{"compound": "Ca3STe2", "space_group": "I4/mmm", "method": "DFT-r2SCAN", "E_form [eV atom⁻¹]": -2.0}
{"compound": "PtRuCuAl", "space_group": "P42/mmc", "method": "DFT-PBEsol", "bulk modulus B0 [GPa]": 226}
{"compound": "Ta2NbC3", "space_group": "Amm2", "method": "PBEsol+DMFT", "largest long-lived d-shell local moment in the paramagnetic state [μ_B]": 0.130, "max. d-shell μ_inst [μ_B]": 1.656, "mass enhancement factor": 1.031}
{"compound": "MgAg6Al", "space_group": "P4/mmm", "method": "DFT-PBEsol", "bulk modulus B0 [GPa]": 107}
{"compound": "La2InGa3Al4", "space_group": "Amm2", "system": "-1.6% uniaxial strain along [001]", "method": "DFT-PBEsol", "cell volume per atom [A^3/atom]": 21}
{"compound": "MoAg2Cu", "space_group": "I4/mmm", "method": "DFT (LDA)", "cell volume per atom [A^3/atom]": 15}
{"compound": "ThCdNAs", "space_group": "R-3m", "system": "+0.75% uniaxial strain along [11-20]", "method": "DFT-HSE06", "calculated electronic band gap [eV]": 1.1}
{"compound": "Ba4Se2STe", "space_group": "Pmmm", "method": "rev-vdW-DF2", "excess enthalpy over a mechanical mixture of Pmmm Ba4Se3Te and Pmmm Ba4S3Te [meV atom⁻¹]": -4.530}
{"compound": "Hf2SSe2Te", "space_group": "P3m1", "method": "r2SCAN+D3(BJ)", "remark": "without LO-TO splitting", "highest phonon wavenumber at q = 0 (without LO–TO splitting) [cm⁻¹]": 292}
{"compound": "TlAuI2", "space_group": "C2/m", "method": "B1WC", "remark": "without LO-TO splitting", "highest phonon wavenumber at q = 0 (without LO–TO splitting) [cm⁻¹]": 205}
{"compound": "Ti2MoRu", "space_group": "P4/mmm", "method": "DFT-r2SCAN", "E_form [eV atom⁻¹]": -0.4}
{"compound": "RuPSe", "space_group": "P21/c", "system": "+2.25% biaxial strain in the (001) plane", "method": "DFT-r2SCAN", "remark": "without LO-TO splitting", "highest phonon wavenumber at q = 0 (without LO–TO splitting) [cm⁻¹]": 357}
{"compound": "In2Al2PAs3", "space_group": "P-4m2", "method": "rev-vdW-DF2", "remark": "without LO-TO splitting", "highest phonon wavenumber at q = 0 (without LO–TO splitting) [cm⁻¹]": 363}
{"compound": "Cd4Hg2S3TeSe2", "space_group": "Cm", "system": "-3.6% biaxial strain in the (001) plane", "method": "SevenNet-0 (machine-learned potential)", "softest optical mode frequency at q = 0 (negative if unstable) [cm⁻¹]": 11.27}
{"compound": "PdNi2In", "space_group": "P4/mmm", "method": "DFT-r2SCAN", "magnetic moment [μ_B/atom]": 0.2}
{"compound": "ScPd2Ga", "space_group": "P4/mmm", "method": "DFT-PBEsol", "E_form [eV atom⁻¹]": -0.8}
{"compound": "SnPb5S6", "space_group": "P-31m", "method": "optPBE-vdW", "softest optical mode frequency at q = 0 (negative if unstable) [cm⁻¹]": -90.59}
{"compound": "TiAg5", "space_group": "P4/mmm", "method": "MACE-MPA-0 (machine-learned potential)", "softest optical mode frequency at q = 0 (negative if unstable) [cm⁻¹]": 51.79}
{"compound": "MgAg2In", "space_group": "Fm-3m", "method": "DFT-PBEsol", "DOS within ~0.2 eV of EF [states/eV per atom]": 0.206, "mean Fermi speed [10⁵ m/s]": 14.09, "polarization-averaged intraband plasma energy [eV]": 7.652, "ρ0λ averaged over transport directions [10⁻¹⁶ Ω m²]": 11.81}
{"compound": "LuSc3N2O3", "space_group": "Cm", "method": "SevenNet-l3i5 (machine-learned potential)", "cell volume per atom [A^3/atom]": 13}
{"compound": "La3YAl4S12", "space_group": "Pm", "method": "DFT-HSE06", "calculated electronic band gap [eV]": 3.1}
{"compound": "Ba2ZrTiSe6", "space_group": "Fm-3m", "method": "DFT-PBEsol", "cell volume per atom [A^3/atom]": 26}
{"compound": "SnCdSeTe", "space_group": "Pmc21", "method": "rVV10", "bulk modulus B0 [GPa]": 29}
{"compound": "SrCaMgSe3", "space_group": "C2/c", "method": "r2SCAN+D3(BJ)-ATM", "remark": "doubtful", "me* [m_e]": 0.41}
{"compound": "InCl", "space_group": "Cmcm", "system": "+0.75% biaxial strain in the (001) plane", "method": "LMBJ", "calculated electronic band gap [eV]": 1.5}
{"compound": "AgZn2Ga", "space_group": "R3m", "system": "+3.38% shear strain between [1-100] and [11-20]", "method": "PET-MAD-S 1.6 (machine-learned potential)", "softest optical mode frequency at q = 0 (negative if unstable) [cm⁻¹]": 52.01}
{"compound": "Ag2InGaSeTe3", "space_group": "P1", "system": "at 4 GPa", "method": "DFT-r2SCAN", "remark": "doubtful: this method may have relaxed the cell to another structure than the given one; without LO-TO splitting", "highest phonon wavenumber at q = 0 (without LO–TO splitting) [cm⁻¹]": 238}
{"compound": "Mg2ZnCd3Se3Te3", "space_group": "Cm", "method": "PET-MAD-S 1.6 (machine-learned potential)", "cell volume per atom [A^3/atom]": 30}
{"compound": "CuBiO2", "space_group": "C2/m", "method": "DFT (LDA)", "cell volume per atom [A^3/atom]": 17}
{"compound": "CaLuGaSi", "space_group": "Amm2", "method": "mBEEF", "remark": "doubtful: it includes the strain energy of another functional's geometry", "E_form [eV atom⁻¹]": -0.5}
{"compound": "Hg2Mg2S3Se", "space_group": "Pmm2", "method": "DFT-PBEsol", "E_form [eV atom⁻¹]": -0.8}
{"compound": "Au2Ag3", "space_group": "Immm", "method": "DFT-r2SCAN", "E_form [eV atom⁻¹]": -0.1}